First-principles data

crystal; symmetry; case; method; remark; result
hydroxylated monoclinic ZrO2(-111) with 4.5 bridging OH nm⁻²; -; reaction O-H* + Mo(MeCp)(CO)2(NO) → O-Mo(CO)2(NO)* + MeCpH (Mo(MeCp)(CO)2(NO) = dicarbonyl(methylcyclopentadienyl)(nitrosyl)molybdenum), lateral cell area: 1.33 nm²; rev-vdW-DF2//r²SCAN+rVV10; not checked against measurements; "reaction energy with the products still adsorbed, referenced to the separated reactants 0.03 eV; E(separated products) − E(separated reactants) 0.33 eV; byproduct desorption energy, E_des 0.30 eV"
a-Si3N4 with 4.3 NH2/nm² and 4.3 NH/nm²; -; "reaction [C2H2N3]* + HfCl4 → Cl* + [C2H2N3]HfCl3 at a full inhibitor layer of 1,2,4-triazole (bound by triazole + NH2* → C2H2N3* + NH3; 3.4 per nm²), lateral cell area: 1.16 nm²"; r²SCAN+rVV10; "not checked against measurements; its edge-sharing tetrahedra may be unusually reactive; one patch of a glass that a learned potential made; the slab has a lower form"; "ΔE_TS (vs. separated reactants) 0.66 eV; energy barrier with respect to the adsorbed state 2.29 eV; reaction energy with the products still adsorbed, referenced to the separated reactants -0.65 eV; E(separated products) − E(separated reactants) 0.17 eV"
amorphous SiO2 with 4.1 OH per nm²; -; "reaction O-H* + RuO4 → O-RuO3(OH)* at a full inhibitor layer of trimethoxy(propyl)silane (bound by Si(nPr)(OMe)3 + H* → SiC5H13O2* + CH4O; 2.8 per nm²), 1.45 nm² cell"; HSE06-D3(BJ)//r²SCAN+rVV10; "not checked against measurements; an unconfirmed saddle; one patch of a glass that a learned potential made; the slab has a lower form"; "ΔE_TS (vs. separated reactants) 1.84 eV; energy barrier with respect to the adsorbed state 2.23 eV; transition-state energy difference between the inhibited and uninhibited surfaces (inhibited − uninhibited, each at its best site) 1.04 eV"
gaseous SnMe2(iPr)⁻; -; singlet, anion of: isopropyldimethyltin; ωB97X-D3(BJ); -; "Hirshfeld partial charge on tin -0.04 e; Hirshfeld fragment charge per coordinated methyl group -0.30 e; Hirshfeld charge on the isopropyl group -0.35 e"
HCl* → Cl* + H* on the Si-terminated (011) facet of RhSi (MnP structure type, axes b < a < c); -; -; RPBE//rev-vdW-DF2; not checked against measurements; reaction energy relative to isolated adsorbed species, without coadsorbate interactions -1.33 eV
hexagonal ruthenium metal; P63/mmc; suspended 0.8 nm diameter [2-1-10]-oriented nanowire, 10 atoms per unit cell; PBEsol on rescaled r²SCAN geometries; not checked against measurements; "energy per atom relative to the bulk crystal at 0 K 1.498 eV/atom; excess energy per unit nominal surface area at 0 K 3.58 J/m²"
chlorine substituting for oxygen in amorphous indium gallium zinc oxide (In:Ga:Zn = 1:1:2); -; -; HSE06 (relaxed in HSE06); "a learned potential made the glass; not checked against measurements; some of its traps are shallow in r2SCAN, and may ionise in a larger cell"; transition energy E(+1/-1), standard deviation over sites 0.44 eV
clean Cu(111) surface; -; "reaction C6H6N* + H2 → aniline + H* at a full inhibitor layer of aniline (bound by aniline → C6H6N* + ½ H2; 5.4 per nm²), lateral cell area: 1.48 nm²"; r²SCAN+rVV10; "this method missed its lab check on layers' densities and losses; a higher saddle may lie on the way"; "ΔE_TS (vs. separated reactants) 0.55 eV; largest on-path barrier, referenced to a local minimum along the path 0.50 eV"
Al(CH3)3F* → Al(CH3)2F* + CH3* reaction on aluminum-terminated γ-TiAl(110); -; -; r²SCAN+rVV10//rev-vdW-DF2; "the same calculation in rev-vdW-DF2 missed its lab check; the slab's lower magnetic state isn't used"; forward activation barrier from the adsorbed reactant 0.13 eV
bare alpha-Al2O3(0001); -; reaction Al* + WCl6(g) → [1 W in Al's place, with 3 Cl adsorbed]* + AlCl3(g) at a top Al atom (originally bonded to 3 O), lateral cell area of 1.37 nm²; ωB97M-V//r²SCAN+rVV10; "not checked against measurements; the new atom lies far from the old one's site"; ΔE of the conversion reaction -3.67 eV
reaction [Si(C6H6O7)(OH)2(H2O)](aq) ⇌ [Si(C6H6O7)(OH)3]⁻(aq) + H⁺(aq); -; ligand, in any protonation state: citrate; r²SCAN-D4/SMD//B3LYP-D4 with 12 explicit outer waters; "the same calculation in ωB97M-V/SMD missed its lab check; the method's mean absolute error on like measurements is 2.6 log units"; pKa (25 °C) 4.8
CH3C adlayer on the Rh(211) surface; -; simulation cell of 1.07 nm² in the surface plane; optB88-vdW//rev-vdW-DF2; -; "E_f per adsorbate at 9.4 nm⁻² (average, referenced to CH4(g) and H2(g)) 1.50 eV; E_f per adsorbate at 11.2 nm⁻² (average, referenced to CH4(g) and H2(g)) 1.83 eV"
gas-phase dissociative electron attachment e⁻ + MoCp2(OMe)2 → MoCp(OMe)2⁻ + Cp; -; -; B2GP-PLYP-D3(BJ)//ωB97X-D3(BJ); not checked against measurements; 0 K thermochemical limit for the reaction 1.96 eV
CH3F(a) → CH3(a) + F(a) on NiAl(110)-Al/Ni; -; -; r²SCAN+rVV10//rev-vdW-DF2; not checked against measurements; reaction energy relative to isolated adsorbed species, without coadsorbate interactions -1.24 eV
midpoint of 1/3[1-100] slip on (0001) in random hcp Ru0.667W0.333; -; local composition same as the bulk alloy (unsegregated); PBEsol on r²SCAN geometries; not checked against measurements; GSFE 628 mJ/m²
gas-phase dissociative electron attachment e⁻ + Mo(MeCp)(CO)(NO) → Mo(MeCp)(NO)⁻ + CO; -; -; ωB97M-V//ωB97X-D3(BJ); "not checked against measurements; far from the other functionals; the double hybrid and the other functionals disagree"; 0 K thermochemical limit for the reaction 0.67 eV
H_i near the m-HfO2(001)/a-SiO2 interface; -; 1.5 Å into the amorphous SiO2 from interface 1, bonded to 1 O at charge +1, bonded to 1 Si at charge -1, Fermi level at the VBM of monoclinic HfO2, against H2 molecules; HISS; "one site in one model; the H stays a proton, with its electrons on the stack's own atoms; not checked against measurements"; ΔH_f (q = 0) 1.83 eV
orthorhombic tritantalum pentanitride; Cmcm; Ar_i defect, at the chemical-potential limit giving the lowest formation energy, Δμ(Ar) = 0 eV (elemental reference); r²SCAN with HSE06 band edges; "a lower state may be missing; not checked against measurements"; "defect formation energy ΔH_D,q (q = 0, E_F = E_V) 3.69 eV; formation energy ΔE_f with the Fermi level at the center of the bandgap 3.69 eV"
gaseous AlMe2; -; name: dimethylaluminium; binary-encounter-Bethe (BEB) theory on Hartree-Fock orbitals with an ωB97M-V threshold; not checked against measurements; "peak total electron-impact ionisation cross-section 9.81 Å²; energy of the electron-impact ionisation cross-section maximum 62 eV"
W; Im-3m; interstitial He, most stable site, He next to 4 W; r²SCAN; rough, from a coarse k-mesh; Ω_rel 5.5 Å³
4H-carborundum; -; (H_i–P_C) defect complex, 4H polytype, charge +1, spin 1/2, on the hexagonal site of C, about Cs symmetry, nucleus: C with 4 Si at 1.85 to 1.89 Å, 3.69 Å from the atom with the most spin; PBEsol on HSE06 geometries; this charge is never the stable one; "¹³C Fermi contact term a 29.2 MHz; anisotropic ¹³C HFC A_aniso (A∥ = A_iso + 2A_aniso) 2.97 MHz; ∫(ρ↑ − ρ↓) dV over the atom's Voronoi cell 0.032 electrons"
interstitial H near the interface of amorphous Al2O3 on amorphous SiO2; -; 1.5 Å into the amorphous SiO2 from interface 2, bonded to 1 O at charge +1, bonded to 1 Al at charge -1; r²SCAN; "one site in one model; a metastable level in HSE06; the H stays a proton, with its electrons on the stack's own atoms; the same calculation in HSE06 missed its lab check"; (0/-1) charge transition level above the VBM of amorphous Al2O3 1.71 eV
unsupported 6-cation-layer slab model of the rutile (P42/mnm) SnO2 (101) surface; -; each face losing 1 O per 27 Å² and gaining 2 Cl for every O lost; r²SCAN+rVV10; not checked against measurements; "E_surf (mean of both faces, relative to the crystal and free HCl and H2O at 0 K) 0.9 J/m²; energy relative to the bulk rutile (P42/mnm) phase and free HCl and H2O at 0 K 266.0 meV per cation; E(products) − E(reactants) per O replaced by 2 Cl when the clean slab reacts with HCl and liberates H2O -1.682 eV; magnitude of the vacuum-level step across the film 0.00 eV; shift in bulk-based ionization potential from the bare-slab value (averaged over both surfaces) 0.66 eV"
w-Al0.75Sc0.25N:Y with Y at 16.7% of cation sites; -; stress-free, Al28Sc12Y8N48 SQS supercell, one configuration; HSE06; not checked against measurements; "unit-cell parameter a 3.353 Å; cell length c 5.056 Å"
amorphous InGaZnO4 (cooled at 270 K/ps); -; "Ga atom (neighbours O at 1.80, 1.81 and 1.84 Å; H at 1.70 Å; nearest metal Zn at 3.02 Å; 1.7 Å from the defect) at an O vacancy holding one H (charge -1; as H on metal; the missing O was bonded to 1 In, 1 Ga and 2 Zn; nearest metals Ga at 1.9 Å, Zn at 2.1 Å, In at 2.3 Å, Ga at 2.4 Å and Zn at 2.5 Å)"; r²SCAN; "such values missed their lab check; a learned potential made the glass; metals trap two of the electrons, and in HSE06 such forms are almost never as stable as charge +1"; "⁷¹Ga NMR quadrupolar coupling parameter C_Q 15.4 MHz; EFG tensor asymmetry 0.85"
bare W(110) as against amorphous HfO2 with 6.7 × 10¹⁴ OH/cm²; -; "initial uptake of tetrakis(dimethylamido)hafnium after the inhibitor hexamethyldisilazane (100 Pa; a full layer wherever it stays), at 10 Pa precursor"; transition-state theory on rev-vdW-DF2//r²SCAN+rVV10 (no better than guessing on published processes); "this method missed its lab check on sticking probabilities; first steps on ideal surfaces, not a film's selectivity; one patch of a glass that a learned potential made; this approach missed its lab check on selectivity"; "log10(R_W(110)/R_HfO2) for uptake at 150 °C -13.2; log10(R_W(110)/R_HfO2) for uptake at 250 °C -12.8; log10(R_W(110)/R_HfO2) for uptake at 350 °C -12.2"
O-site vacancy in 1:2 In:Ga amorphous oxide (cation atomic ratio); -; simulation cell of 180 atoms, sample ID 8, Fermi level at the conduction band bottom, energies vs. ½O2; HISS; "a learned potential made the glass; not checked against measurements"; min. E_f over sites (charge state 0) 2.55 eV
cubic molybdenum; Im-3m; Bi_Mo at the (112) CTB; r²SCAN; -; "Q_Bader(Bi), site nearest the fault plane -0.39 e; nearest-neighbour distance of Bi at the site closest to the fault plane 2.824 Å; bismuth Bader net charge away from the fault (bulk-like site) -0.39 e; nearest-neighbor distance of Bi far from the fault 2.818 Å; ΔV_rel at a site remote from the fault plane 7.0 Å³"
reaction Ti(CH3CH(CH3)O)4* → Ti(CH3CH(CH3)O)3(CH3C(CH3)O)* + H* on N/Ti-terminated TiN(100); -; -; RPBE//rev-vdW-DF2; the barrier may be too low, as DFT didn't follow the whole path; "forward activation barrier from the adsorbed reactant 1.76 eV; E_TS relative to the gas-phase reactant 1.43 eV"
amorphous HfO2 with 6.7 OH per nm²; -; "surface Hf atom (bonded to 7 O, and to F of the adsorbate; 4.4 Å below the adsorbate-free surface's top heavy atom; one of 2 alike) beside reacted XeF2 (split into Xe (with no bond to the surface) and 2 × F (on Hf)), coverage 0.84 per nm²"; r²SCAN ΔSCF on r²SCAN+rVV10 geometries; "its lab check passed, but had no case like this; one small patch, and a learned potential made the glass; other products may be lower; less sure for a transition metal in a compound"; "XPS chemical shift of Hf 4f7/2 from the substrate component 0.09 eV; Hf 4f7/2 core-level shift excluding final-state screening, relative to the same line of the substrate 0.05 eV; final-state contribution to the Hf 4f7/2 core-level shift relative to the substrate peak 0.04 eV"
the aqueous cleavage of the Si-Cl bond of Si(SiH3)3-Cl (a cluster model of silicon after a halogen's etch) by water (helped by NH3); -; 3 further explicit waters, etchant at 1 mol/L, associative path; r²SCAN-D4/SMD//B3LYP-D4; "this method missed its lab check; rough, as its top isn't a saddle"; "Δ‡G at 25 °C (greatest increase from the reactants or any preceding local minimum) 31.1 kJ mol⁻¹; log10 k (Eyring, per bond, k in s⁻¹, 25 °C, 1 M etchant) 7.4"
P in place of one Ti atom 1.3 Å below the Al-terminated Al3Ti(110) surface; -; P relaxes off the site; rev-vdW-DF2; this method missed its lab check on pure metals; "energy change on replacing one titanium atom with phosphorus drawn from gaseous PH3 less 3/2 H2, the removed atom going to solid titanium 1.48 eV; segregation energy E_seg with respect to the same type of site at a depth of 4.0 Å (negative if this site is favoured) 0.20 eV"